DFT results

r2SCAN+rVV10 run on 2×1-reconstructed clean Si(001), reaction SiH2I2(g) → SiH2I* + I* (dissociative adsorption; the two halves go to neighbouring atoms of two dimers in one row) at whichever two nearby dimer atoms give the lowest path (bare Si and bare Si), A = 2.36 nm² per surface cell (remark: a state with two lone dangling bonds may have a lower, spin-polarized form) finished: Si–Si distance for the bond formed in the reaction, in the product = 2.34 angstrom, d_I-Si (new bond, final state) = 2.50 angstrom
r2SCAN+rVV10 run on otherwise H-covered Si(001)-2×1, with one Ga atom in the nearest like top site that isn't bonded to the site, reaction SiHCl3(g) → SiHCl2* + Cl* (dissociative adsorption) at the two atoms of one dimer (bare Si and bare Si), no H on Ga, 2.36 nm² cell finished: Si–Si distance for the bond formed in the reaction, in the product = 2.34 angstrom, d_Cl-Si (new bond, final state) = 2.08 angstrom
r2SCAN+rVV10 run on H-covered Si0.5Ge0.5(001) 2×1 surface, epitaxially strained by −2.0% to match Si, reaction Si2H6(g) + H* → SiH3* + SiH4(g) (exchange with a surface group; the molecule's Si atom gives one of its own H atoms to the leaving group, and takes the surface's) at a surface Si atom, A = 2.36 nm² per surface cell (remark: one random arrangement of the alloy) finished: Si–Si distance for the bond formed in the reaction, in the product = 2.33 angstrom, d_Si-H (new bond, final state) = 1.49 angstrom
r2SCAN+rVV10 run on stepped 4H-SiC(000-1) surface with bilayer steps, H-terminated except at the reaction site, reaction SiH2(g) → SiH2* (addition to dangling bonds; the Si atom bridges the two sites) at an atom of a step's edge and a top atom bonded to it (bare Si and bare C), A = 2.62 nm² per surface cell finished: Si–Si distance for the bond formed in the reaction, in the product = 2.27 angstrom, d_Si-C (new bond, final state) = 1.90 angstrom